Computed values

According to rVV10, Pt_{Ta} (site 1 of 2) in 6R-TaS2 (1 out of 8) has a N(E) within ~0.4 eV of E_F of 0.561 states/eV per atom.
At the DFT-PBEsol level, a neutral Pt-on-Ni antisite (next to 4 Co, 4 Ni and 4 Pt) in FeCo2PtNi4 in P4mm (32-atom cell) shows a N(E) within ~0.4 eV of E_F of 1.090 states/eV per atom, a spin polarisation near the Fermi level of -45.10 %, a net spin magnetization integrated over the cell of 34.91 μB and a highest spin magnetic moment among all atomic sites of 2.732 μB.